First-principles data

According to DFT-PBE, the (010) surface of ZrTiSi2 (Pmn21) (20.3 Å film) has a mean nearest-neighbour distance of 2.530 angstrom, a slab thickness d between the centres of the outermost atoms of 18.76 angstrom and a shortest interatomic distance of 2.416 angstrom.